- a-InGaZnO4 (low density, 5.53 g/cc), O atom (bonded to 3 In and 1 Ga; to 2 In and 2 Ga without the defect; 3.56 Å from the defect) at interstitial H (charge -1; as a hydroxyl; nearest metals In at 2.5 Å, In at 2.7 Å, Ga at 2.9 Å, In at 3.0 Å and Ga at 3.0 Å): r2SCAN meta-GGA (remark: such values missed their lab check; a learned potential made the glass; it may ionize in a larger cell; metals trap two of the electrons, and in HSE06 such forms are almost never as stable as charge +1) quadrupole coupling C_Q of ¹⁷O 3.61 MHz, field-gradient asymmetry η 0.56
- B substituting for one Si atom 2.1 Å beneath the Ru/Si-terminated (110) surface of CsCl-type RuSi: RPBE on rescaled rev-vdW-DF2 geometries (remark: the same calculation in rev-vdW-DF2 missed its lab check on pure metals) substitution energy (B taken from gaseous BH3 minus 3/2 H2, Si returned to solid Si) 0.77 eV, segregation energy (from the like site 4.2 Å deep, negative if this site is favored) -0.04 eV
- clean Mo(110) vs. hydroxylated m-ZrO2(-111) with 4.5 bridging OH/nm², initial uptake of MoCl5 after the inhibitor pyridine (100 Pa; a full layer wherever it stays), at 10 Pa precursor: transition-state theory on r2SCAN+rVV10 (no better than guessing on published processes) (remark: this method missed its lab check on sticking probabilities; first steps on ideal surfaces, not a film's selectivity; the limits are for a further step that takes 1 s or no time; this approach missed its lab check on selectivity; uptake on Mo(110) may be too high; uptake on ZrO2 may be too high) lower limit of log10 of the uptake rate on Mo(110) over that on ZrO2 (550 °C) -4.7, upper limit of log10 of the uptake rate on Mo(110) over that on ZrO2 (550 °C) 0.0
- thermal Rh ALD on Rh(111) (Rh(acac)3 + (CH3)2NNH2), doses: 10 Pa for 2 s then 100 Pa for 10 s, with 5 s purges, acac: acetylacetonate: a mean-field microkinetic model on r2SCAN+rVV10//rev-vdW-DF2 (worse than guessing on published processes) (remark: this model missed its lab check; the model has no sink for the precursor's carbon, so any that stays limits growth; the slab's lower magnetic state isn't used; no growth of Rh, with solid C favoured; that may be false, as this functional puts deposition too far uphill) net Rh growth per cycle (200 °C) 0.00 atoms/nm², net Rh growth per cycle (300 °C) 0.0052 atoms/nm²
- Si + Pd system (two neutral atoms in free space), energetically most favorable electronic state identified: scalar-relativistic r2SCAN highest occupied orbital energy (1.8 Å apart) -4.56 eV, highest occupied orbital energy (2 Å apart) -4.58 eV
- surface-bound CH2CCH2 on (001)-oriented, Mo/N-terminated beta-phase Mo2N: optB88-vdW//rev-vdW-DF2 (remark: the same calculation in rev-vdW-DF2 missed its lab check) adsorption energy (negative if bound) -2.89 eV, formation energy (against CH4(g) and H2(g)) 1.76 eV
- an isolated pair of neutral Ne and Kr atoms, lowest electronic state found, relative to the separate atoms: scalar-relativistic r2SCAN (remark: this method missed its lab check on noble gases' repulsion below 80 eV) interaction energy (0.45 Å apart) 1010.2 eV, interaction energy (0.5 Å apart) 756.5 eV, interaction energy (0.6 Å apart) 446.0 eV, interaction energy (0.7 Å apart) 264.8 eV, interaction energy (0.8 Å apart) 159.1 eV, interaction energy (0.9 Å apart) 99.12 eV
- bare (110) face of GaAs, surface Ga atom (bonded to 3 As, and to Cl and Hf of the adsorbate; 0.6 Å below the adsorbate-free surface's top heavy atom) beside intact adsorbed HfCl4, θ = 0.74 nm⁻²: HSE06 ΔSCF on r2SCAN+rVV10 geometries (remark: its lab check passed, but had no case like this; its calibration, in a metal, may not carry over) core-level Ga 2p3/2 binding energy (from the vacuum level of the adsorbate-free surface, calibrated to one measured line) 1122.12 eV
- a-InGaZnO (In:Ga:Zn = 2:1:3), In atom (bonded to 4 O; 3.60 Å from the defect) at interstitial H (charge -1; as H on metal; nearest metals Ga at 1.7 Å, Zn at 2.0 Å, Zn at 2.4 Å, Zn at 2.8 Å and Zn at 3.2 Å): r2SCAN meta-GGA (remark: not checked against measurements; a learned potential made the glass; usually not the lowest form at this charge; without the cell's charged background, about 0.2 eV higher per unit of positive charge; with the core hole its sign may differ) initial-state In 1s binding-energy shift (relative to its element's mean in the defect-free film) 0.27 eV, initial-state In 1s binding-energy shift (relative to the same atom without the defect) -0.12 eV
- an SnS-type monolayer of GeS, at +4% biaxial strain, in a form with no polar shift, on the polar form's lattice: DFT-LDA (remark: not checked against measurements) energy relative to the polar form 175.35 meV per 4-atom cell
- the gas-phase dissociative electron attachment e⁻ + WO2(NH2)2 → WO2(NH2) + NH2⁻: CCSD(T)//ωB97X-D3(BJ) (remark: not checked against measurements) thermochemical threshold energy at 0 K 3.55 eV
- substitutional silicon on the hafnium site in a monoclinic HfO2(010) capacitor with two Mo(110) electrodes and 5.6 extra oxygen atoms per square nanometer, monoclinic HfO2 region, 3.1 Å away from the last atomic plane of the electrode at interface 1, bonded to 7×O, 9.4×10¹³ cm⁻²: r2SCAN meta-GGA (remark: one site in one model; includes another atom's leaving its site) number of Bader electrons that the electrode gains from the defect -0.10, length of the Si atom's shortest bond, to O 1.65 Å, Bader charge of the Si atom 3.29 e
- the gas-phase reaction BiH3 + NH3 → BiH2(NH2) + H2: ωB97M-V//PBE0-D3(BJ) (remark: not checked against measurements; the barrier from the reactants' complex may be much higher) activation enthalpy at 298 K (one step, from separated reactants) 176.9 kJ/mol, Gibbs energy of activation at 298 K and 1 bar (one step, from separated reactants) 216 kJ/mol, Gibbs energy of activation at 500 K and 1 bar (one step, from separated reactants) 242 kJ/mol, Gibbs energy of activation at 700 K and 1 bar (one step, from separated reactants) 267 kJ/mol
- bulk crystalline MgF2 (P42/mnm), etch reaction MgF2(s) + HCl(g) → MgFCl(g) + HF(g): HSE06-D3(BJ)//r2SCAN+rVV10 (remark: only r2SCAN+rVV10 has a lab check's verdict) overall reaction energy per atom removed 3.97 eV
- initially bare Mo(110), after adsorbing 10.7 H per nm², removal of one surface atom as Mo(g), 0.84 nm² cell: r2SCAN+rVV10 (remark: not checked against measurements; an upper bound) removal energy (at the easiest site found, with any ligands taken from the surface) 7.55 eV
- interstitial H near the interface of amorphous ZrO2 on amorphous SiO2, 0.8 Å into the amorphous SiO2 from interface 1, bonded to 1 O at charge +1, bonded to 1 Zr at charge -1: HSE06 hybrid DFT (remark: one site in one model) net spin moment (charge state -1) 0.00 μB, length of the H atom's shortest bond, to Zr (charge state -1) 1.813 Å, intrinsic atomic orbital (IAO) charge of the H atom (charge state -1) -0.26 e
- hydrogenated amorphous silicon nitride (SiN:H) with 20% H (modelled as Si44N62H26), reaction Si-N + CH3OH → Si-OCH3 + H-N of one molecule with one Si-N bond, mean over 3 typical bonds: PBE0-D3(BJ) on r2SCAN+rVV10 geometries (remark: barely checked against measurements; the glass is a bond-switching model; probably about 0.2 eV too low, to judge by coupled cluster on molecules; many such bonds gave no path; at some sites the attacked bond doesn't fully break; a higher saddle may lie on the way; at some sites it includes the molecule's move from another atom, where it may react more easily) activation barrier (from the molecule's lowest state beside the bond) 1.81 eV
- ZrO2 (P42/nmc), interstitial P: HSE06 hybrid DFT (remark: this charge state isn't settled) distance from the P atom to its nearest neighbour, O (charge +5) 1.54 Å, distance from the P atom to its nearest neighbour, O (charge +3) 1.56 Å, distance from the P atom to its nearest neighbour, O (charge -1) 1.73 Å, distance from the P atom to its nearest neighbour, Zr (charge -3) 2.44 Å
- short-circuited NbN(111)/Zn0.67Mg0.33O(0001)/NbN(111) capacitor with a wurtzite film and N-terminated electrodes, 8 cation layers thick, ordered alloy with minority cations in zigzag chains, rock-salt NbN strained to match the film, abrupt interfaces, single domain: RPBE on r2SCAN+rVV10 geometries (remark: the same calculation in HSE06 missed its lab check; an electrode reconstructed; a band edge is near the Fermi level in r2SCAN+rVV10, so carriers may spill into the film) electron barrier (interface that the polarization points away from) -0.01 eV, electron barrier (interface that the polarization points toward) 0.17 eV, hole barrier (interface that the polarization points away from) 1.84 eV, hole barrier (interface that the polarization points toward) 1.67 eV
- In2O3 in the amorphous state, O atom (bonded to 4 In at 2.10 to 2.32 Å) (the higher in coupling of 2 such), non-defective cell, melt-quench realization 3: LAK on r2SCAN geometries (remark: such values missed their lab check; a learned potential made the glass) quadrupole coupling C_Q of ¹⁷O 1.90 MHz
- Zr vacancy on Si-terminated C49 ZrSi2(021), unreconstructed surface: RPBE + transition-state theory with r2SCAN vibrations (remark: the same calculation in r2SCAN missed its lab check on pure metals' adatoms; its lowest form is Si vacancy plus Si on Zr's site; a lower path may exist; a lower form of the defect may exist; may not be converged with the cell's size; another, rearranged cut of this plane is lower; this ideal face wouldn't be stable in equilibrium; an unusually large prefactor, for which the harmonic approximation is untested) log10 of the defect's own diffusion coefficient in cm²/s at 300 °C (along [100]) -23.2, log10 of the surface mass-transport diffusivity δD in cm³/s at 100 °C (along [100], stoichiometric crystal) -55.4, log10 of the surface mass-transport diffusivity δD in cm³/s at 300 °C (along [100], stoichiometric crystal) -38.8, log10 of the surface mass-transport diffusivity δD in cm³/s at 400 °C (along [100], stoichiometric crystal) -34.2
- O + Ge system (two neutral atoms in free space), spin-polarized (unrestricted), lowest state found: scalar-relativistic ωB97M-V (remark: unlike r2SCAN's) net number of unpaired spins (0.5 Å apart) 0.00
- gas-phase dissociation Htfac⁺ (rearranged) → CH3C(O)CHCCF3 + OH⁺, parent molecule: trifluoroacetylacetone (enol): ωB97M-V//ωB97X-D3(BJ) (remark: not checked against measurements) dissociation energy at 0 K 8.85 eV
- SiOCH, modeled as methylated amorphous SiO2 with 2.8 Si-CH3 and 1.4 OH per nm², reaction O-H* + RuCpEt(CO)2 → O-Ru(C5H5)(CO)2* + C2H6 (RuCpEt(CO)2 = dicarbonyl(cyclopentadienyl)(ethyl)ruthenium) at a full inhibitor layer of bis(dimethylamino)dimethylsilane (bound by SiMe2(NMe2)2 + H* → SiC4H12N* + C2H7N; 0.7 per nm²), 1.45 nm² periodic slab model: rev-vdW-DF2//r2SCAN+rVV10 (remark: not checked against measurements; one patch of a glass that a learned potential made; the separated products may be too high; the slab may have a lower form) reaction energy (from the separated reactants to the separated products) 0.16 eV
- clean copper (111) surface, reaction HfCp(NMe2)3 → C11H22HfN3* + H* (by C-H scission; HfCp(NMe2)3 = (cyclopentadienyl)tris(dimethylamido)hafnium) at a full inhibitor layer of hexafluoroacetylacetone (enol) (bound by Hhfac → C5HO2F6* + ½ H2; 2.7 per nm²), 1.48 nm² periodic slab model: rev-vdW-DF2//r2SCAN+rVV10 (remark: not checked against measurements; an unconfirmed saddle; the inhibitors move aside, over an unknown barrier) transition-state energy (relative to the separated reactants) 0.97 eV, activation barrier (from the adsorbed state) 1.50 eV, shift of the transition-state energy by the inhibitor (inhibited less uninhibited surface, each at its best site) 1.32 eV
- N1 Ti1 (#225), kink in the [010]-oriented step on the (100) surface, unreconstructed, from the vicinal (21 -1 5) surface with kinks 10.5 Å apart and terraces 8.8 Å wide, mean of its two sorts of kink: LDA on rescaled PBEsol geometries (remark: the same calculation in r2SCAN+rVV10 missed its lab check) kink formation energy 596 meV
- the gas-phase reaction Ta(CH3)3Cl2 → Ta(CH2)(CH3)Cl2 + CH4: transition-state theory on ωB97M-V//PBE0-D3(BJ) with Lindemann falloff (remark: this method missed its lab check on main-group rates) log10 of the rate constant in s⁻¹ (300 °C, in 100 Pa of N2) -1.8
- an O vacancy in amorphous Ga2O3, mean over samples: HSE06 (relaxed in HSE06) (remark: a learned potential made the glass; not checked against measurements; the RPA puts such levels lower in energy) transition level below conduction band (+2/0, between each charge's most stable site) 0.34 eV
- Co1 Ge2 Lu1 (#63), r²SCAN geometry, a < c < b setting: LAK + Boltzmann transport with a constant mean free path (remark: not checked against measurements) transverse orbital magnetoresistance Δρ/ρ (averaged over three axes, with field times mean free path at 100 T nm) 1.5 %, transverse orbital magnetoresistance Δρ/ρ (averaged over three axes, with field times mean free path at 1000 T nm) 38 %, longitudinal orbital magnetoresistance Δρ/ρ (averaged over three axes, with field times mean free path at 100 T nm) 0.75 %, longitudinal orbital magnetoresistance Δρ/ρ (averaged over three axes, with field times mean free path at 1000 T nm) 17 %
- amorphous In-Ga-Zn oxide (In:Ga:Zn = 5:1:3), In atom (neighbours O at 2.04, 2.07, 2.11, 2.17 and 2.56 Å; nearest metal Ga at 3.22 Å; 2.47 Å from the defect) at an O vacancy (charge +2; the missing O was bonded to 3 In; nearest metals In at 2.1 Å, In at 2.4 Å, In at 2.5 Å, Ga at 3.1 Å and Zn at 3.5 Å): r2SCAN ΔSCF (remark: not checked against measurements; a learned potential made the glass; without the cell's charged background, about 0.2 eV higher per unit of positive charge) core-level In 3d binding-energy shift (relative to its element's mean in the defect-free film) 0.32 eV
- RuH2(PF3)3* dissociation to RuH2(PF3)2* + PF3* on RuAl(100)-Al: r2SCAN+rVV10//rev-vdW-DF2 (remark: this method puts whole depositions too far uphill; an adsorbate has partly split) reaction energy (each species adsorbed separately) -2.30 eV
- bare Si(001)-2×1, band of the Ge-H stretch of GeH bonded to three Si (one mode per cell) at the reacting site after the step AsH3(g) → AsH2* + H* (at the two atoms of one dimer (bare Si and bare Ge)), slab model with a cell area of 2.4 nm²: DFT (PBEsol) (remark: the product may have lower forms) mean length of the stretching bonds 1.546 Å